Calculated properties

1. Fr2Cu3CoF12 [C2/m]: r2SCAN+U mean atoms-in-molecules (AIM) charge on Fr 0.96 e, mean atoms-in-molecules (AIM) charge on Cu 1.58 e, mean atoms-in-molecules (AIM) charge on Co 1.95 e, mean atoms-in-molecules (AIM) charge on F -0.72 e
2. Ca8RhIn2 [No. 12]: r2SCAN average Bader volume of Ca 18.6 Å3, average Bader volume of Rh 63.1 Å3, average Bader volume of In 66.2 Å3